We ran r2SCAN on the (110) surface of barium chromium sulfide BaCrS2 (#129) and found that its surface energy is 0.59 J/m².
When the (001) surface of calcium manganese niobium nitride CaMnNbN3 (#9) is calculated with r2SCAN (remark: may be polar), the surface energy is 1.34 J/m².
We ran r2SCAN on the (100) surface of platinum aluminum silicide Pt2Al3Si (#129) and found that its surface energy is 1.41 J/m².
We ran r2SCAN on a (20-1)-oriented intermetallic Fe3Rh4 surface (#12) and found that its surface energy is 2.24 J/m².
We ran r2SCAN on a (111)-oriented intermetallic Ta24Os5Au3 surface (#123) and found that its surface energy is 2.80 J/m².
We ran r2SCAN on a (11-1)-oriented AlPON2 surface (#15) and found that its surface energy is 1.64 J/m².
We ran r2SCAN on a (011)-oriented intermetallic ReIr surface (#51) and found that its surface energy is 3.45 J/m².
When a (110)-oriented intermetallic Mg3Co2 surface (#213) is calculated with r2SCAN, the surface energy is 1.14 J/m².
When a (01-13)-oriented ZnAt2 surface (#164) is calculated with r2SCAN, the surface energy is 0.05 J/m².
We ran r2SCAN on the (010) surface of KFeS2 (potassium iron disulfide) (#15) and found that its surface energy is 0.13 J/m².
When a (001)-oriented Ba2Sb2Te5 surface (#14) is calculated with r2SCAN, the surface energy is 0.25 J/m².
We ran r2SCAN on the (20-21) surface of aluminum niobium nitride AlNbN2 (#194) (remark: may be polar) and found that its surface energy is 2.62 J/m².
When the (221) surface of calcium bismuth oxide Ca2BiO4 (#55) is calculated with r2SCAN (remark: perhaps lowered by a distortion), the surface energy is 0.66 J/m².
We ran r²SCAN+rVV10 on the (10-14) surface of barium indium antimonide BaIn2Sb2 (#166) and found that its surface energy is 0.45 J/m².
When the (100) surface of Hf3SiO8 (I-42m) is calculated with r2SCAN, the surface energy is 1.52 J/m².
We ran r2SCAN on the (001) surface of manganese nickel hydride Mn2Ni2H (#64) and found that its surface energy is 1.86 J/m².
When the (01-13) surface of iron indium oxide Fe4In2O9 (#165) is calculated with r2SCAN, the surface energy is 1.27 J/m².
We ran r2SCAN on the (100) surface of silver aluminum iodide AgAlI4 (#82) and found that its surface energy is 0.08 J/m².
When a (01-12)-oriented NaClF2 surface (#166) is calculated with r2SCAN, the surface energy is 0.15 J/m².
We ran r2SCAN on the (001) surface of lanthanum cobalt copper germanide La2Co3CuGe4 (#115) and found that its surface energy is 1.27 J/m².
When a (221)-oriented intermetallic Sc5Hf3Ni8 surface (#221) (spin-unpolarized) is calculated with PBEsol, the surface energy is 1.77 J/m².
We ran r2SCAN on a (010)-oriented intermetallic Mn3Ir surface (#63) and found that its surface energy is 1.96 J/m².
When the (112) surface of Mn4Rh2IrGa (I-4m2) is calculated with r2SCAN, the surface energy is 1.88 J/m².
When the (21-1) surface of Ba4Bi2O9 (P21/c) is calculated with r2SCAN, the surface energy is 0.78 J/m².
When the (132) surface of manganese vanadium nitride MnV11N6 (#8) is calculated with r2SCAN, the surface energy is 2.21 J/m².
When the (01-15) surface of beryllium chromium nitride BeCrN2 (#160) (spin-unpolarized) is calculated with r2SCAN (remark: may be polar), the surface energy is 2.52 J/m².
We ran r2SCAN on the (001) surface of nickel titanium nitride NiTi6N7 (#139) and found that its surface energy is 1.21 J/m².
When the (11-20) surface of Mn3PtGa2 (P-6m2) is calculated with r2SCAN, the surface energy is 1.31 J/m².
When the (001) surface of Mn2VO5 (C2/c) is calculated with r2SCAN, the surface energy is 0.85 J/m².
We ran r2SCAN on a (201)-oriented intermetallic TiW7 surface (#123) and found that its surface energy is 3.70 J/m².
When the (013) surface of hafnium manganese germanide HfMnGe (#62) is calculated with r2SCAN, the surface energy is 1.94 J/m².
We ran r²SCAN+rVV10 on a (101)-oriented AuAs2P surface (#122) and found that its surface energy is 0.46 J/m².